Simulation summary

Task: estimate the r2SCAN+SOC result for Al_Ge in ordered Hf0.5Ti4.5Ge3 in P312 (1-in-12 replacement).
Answer: density of states N(E) averaged over approximately E_F ± 0.4 eV 0.670 states/eV per atom

Task: estimate the HSE06 result for AgIn5 in Cmmm.
Answer: density of states N(E) averaged over approximately E_F ± 0.2 eV 0.374 states/eV per atom

Q: What does r²SCAN give for neutral Vac_La in LaRhSb2 in C2/m (supercell size: 32 atoms, reference: pure elements)?
A: The formation energy E_f is 3.8 eV.

Task: estimate the HSEsol result for the (100) surface of CaPt2Ga2 in I4/mmm (8.2 Å film) (remark: doubtful: it includes the strain energy of another functional's geometry).
Answer: surface energy per unit area 1.2 J/m^2

Q: What does r²SCAN give for Br6KRbRe in F-43m (remark: not the ground state)?
A: The formation energy from the elements is -1.3 eV atom⁻¹.

Task: estimate the PBEsol result for Al6NbNi3Ta2 in Cm.
Answer: density of states N(E) averaged over approximately E_F ± 0.4 eV 0.644 states/eV per atom

Q: What does MACE-MPA-0 (machine-learned potential) give for Mg8S8SeTeZn2 in Cm?
A: The bulk modulus K is 53 GPa.

Task: estimate the r2SCAN+D3(BJ) result for a (1 0 0)-oriented Ir3Zn surface in I4/mmm (5.7 Å thick film).
Answer: density of states N(E) averaged over approximately E_F ± 0.2 eV 1.003 states/eV per atom

Task: estimate the r2SCANh result for Na_K (next to 6 Bi and 8 K) in AuBi2K5 in R-3m (1-in-20 replacement).
Answer: calculated maximum gap around the Fermi energy 1.028 eV and calculated energy gap between occupied and unoccupied states 1.028 eV

Q: What does v2-sregTM give for neutral Mo_Ag in Ag2Mo5 in I4/mmm (35 atoms/cell)?
A: The density of states N(E) averaged over approximately E_F ± 0.4 eV is 0.759 states/eV per atom.

Q: What does r²SCAN give for a (0 0 1)-oriented MnPd4 surface in I4/m (3.9 Å thick film) (remark: not the ground state)?
A: The magnetic moment is 1.0 μB/atom.

Task: estimate the SG4 result for a (0 1 0)-oriented BaSn2Te3 surface in P-1 (14.0 Å thick film).
Answer: calculated E_g^dir 0.826 eV

Task: estimate the PBEsol result for HgIn2PbI2Cl2 in Cm.
Answer: m_e* 0.32 m_e

Task: estimate the r²SCAN result for V4WSn in Cmmm.
Answer: formation energy from the elements 0.1 eV atom⁻¹

Q: What does mBEEF give for Sr_Y (14-fold site) in Rh4Y3Zr in P4/mmm (1-in-12 replacement)?
A: The density of states N(E) averaged over approximately E_F ± 0.4 eV is 0.524 states/eV per atom.

Q: What does TASK give for neutral Vac_I in HINa2S in P21/m (40 atoms/cell)?
A: The calculated maximum gap around the Fermi energy is 3.564 eV and the calculated energy gap between occupied and unoccupied states is 1.954 eV.

Task: estimate the r²SCAN result for neutral Al_Ti (14-fold site) in Al2PTi6 in P-62m (54 atoms/cell).
Answer: density of states N(E) averaged over approximately E_F ± 0.4 eV 0.808 states/eV per atom

Task: estimate the PBEsol+DMFT result for a (10-11)-oriented Co2Cu2Ni surface in R-3m (4.3 Å thick film).
Answer: maximum PM-phase persistent d-shell moment 1.643 μ_B, largest instantaneous d-shell moment m_inst 1.871 μ_B and quasiparticle mass enhancement 4.493

Task: estimate the HSE06 result for Co2Ni3Pt in Pm.
Answer: density of states N(E) averaged over approximately E_F ± 0.4 eV 0.282 states/eV per atom, spin polarization near the Fermi level -24.13 % and largest on-site spin moment 2.251 μ_B

Task: estimate the r²SCAN result for Ba4Ge7Ni4Si in Cm.
Answer: formation energy from the elements -0.4 eV atom⁻¹

Q: What does HSE06 give for Si_Ga (7-fold site) in Ca3Ga8Ni3 in P-1 (1-in-16 replacement)?
A: The substitution energy is 0.2 eV.

Task: estimate the r²SCAN result for CaP2Zr in R3m.
Answer: volume 22 A^3/atom

Q: What does PBEsol give for a neutral B interstitial in RbMgBO3 in P213 (24-atom cell)?
A: The onset energy of strong light absorption (abs. coeff. 10/μm) is 4.592 eV, the 589 nm reflectivity is 8.388 %, the refractive index at 589 nm is 1.815, the extinction coefficient at 589 nm is 0.014, the refractive index at 193 nm is 1.906 and the extinction coefficient at 193 nm is 0.295.

Task: estimate the r²SCAN result for ordered Mg0.25Cd0.75Te in I-42m.
Answer: lattice parameter a 6.559 angstrom and lattice constant c 12.98 angstrom